DFT results

Al3 Co3 Fe1 Ni1 (space group No. 166) / DFT (r2SCAN) / formation energy -0.48 eV/atom